Simulation summary

We ran GGA-PBEsol on AgZrPO₅ [C2/c, monoclinic] (remark: doubtful) and found that its mh* (harmonic average over directions) is 3.599 mₑ.
We ran HSE on Co₂AlSi₂ (cobalt aluminum silicide) [P3̄m1, trigonal] and found that its calculated energy gap is 0.00 eV.
When CsNa₂P (cesium sodium phosphide) [Pmmn, orthorhombic] is calculated with AM05, the mh* (harmonic average over directions) is 1.180 mₑ, the Voigt–Reuss–Hill shear modulus is 8.01 GPa, the VRH Young's modulus is 20.42 GPa, the Hill-averaged Poisson ratio is 0.275 and the longitudinal wave velocity of the polycrystalline aggregate is 3.071 km s⁻¹.
We ran PET-MAD-S 1.6 (machine-learned potential) on PbSi₂Ge₂ [Cm, monoclinic] and found that its heat of formation is 0.18 eV per atom.
We ran r²SCAN on ordered Mg₀.₇₅Zn₀.₂₅O [P4/mmm, tetragonal] (-4.5% axial strain along [100] at fixed cross-section) and found that its E(ε) − E(0) is 23.07 meV atom⁻¹ and its σ (uniaxial, tension positive) is -18.14 GPa.
We ran r2SCAN+D3(BJ) on GePTe₃ [R3̄, rhombohedral] (+1.5% (0001) biaxial strain) (remark: doubtful: it relaxed to a cell whose proportions differ from the given one's by over 8%) and found that its E(ε) − E(0) is 2.676 meV atom⁻¹ and its mean in-plane stress σ∥ (positive = tensile) is 0.879 GPa.
When Na₂AuCoO₄ (sodium gold cobalt oxide) [Cm, monoclinic] (-0.75% (100) biaxial strain) is calculated with HSE, the mean atomic volume is 14.1 Å³ per atom.
When intermetallic Ta₄Rh₃Au₅ [Cm, monoclinic] is calculated with HSE, the calculated energy gap is 0.00 eV.
We ran r²SCAN on KAlS2 [Ama2] and found that its average electron effective mass is 0.39 mₑ.
When In₄GaSb₃Te₃ [Pmm2, orthorhombic] is calculated with LAK (remark: doubtful: it includes the strain energy of another functional's geometry), the heat of formation is -0.37 eV per atom.
We ran GGA-PBEsol on intermetallic NbAl [Cmcm, orthorhombic] and found that its DOS near EF (about ±0.2 eV) is 0.353 states/eV per atom and its average Fermi velocity is 4.588 10⁵ m/s.
When TiGeO4 [I-4m2] is calculated with r²SCAN, the mean atomic volume is 11.0 Å³ per atom.